Simulation summary

According to r2SCAN, SrAg2SnO4 (P-1, #2) has a density of 6.98 g cm⁻³, an energy relative to competing phases of 34 meV atom⁻¹, an atomization energy per atom of 4.34 eV per atom and a N(EF) of 0.05 per eV per atom.

At the r2SCAN+rVV10 level, GeBPO5 (P21/c) shows an enthalpy of formation of -2.18 eV per atom.

At the r2SCAN level, tulameenite (FePt2Cu) (species: O2, start: crystal) (remark: the crystal is unstable) shows an energy release (−ΔE) on reactive uptake of O2 of 4.72 eV per molecule.

At the r2SCAN level, Y5Fe4CoB5 (P4/n, #85) shows a shear modulus of elasticity of 53 GPa and an E-modulus of 133 GPa.

At the r2SCAN level, Ni2Pt3 (C2/m) shows a shear modulus of elasticity of 81 GPa and an E-modulus of 219 GPa.

At the r2SCAN+U level, Ni3Mo7O20 (Cmmm, #65) shows a density of 5.86 g cm⁻³ and an energy relative to competing phases of 20 meV atom⁻¹.

At the r2SCAN level, HfMn3Rh4 (Im-3m, #229) shows an enthalpy of formation of -0.66 eV per atom.

According to r2SCAN+DMFT at 600 K with J = 0.3 eV, paramagnetic, Nb2VN3 (P6_3/mmc, #194) (j: 0.3, double counting: following, bands: r2scan, kelvin: 600) has a PM-state E_gap (DMFT) of 0.0 eV, a largest persistent on-site moment along one axis in the paramagnetic DMFT solution of 0.57 Bohr magnetons and a largest DMFT instantaneous on-site magnetic moment (z component) of 1.69 Bohr magnetons.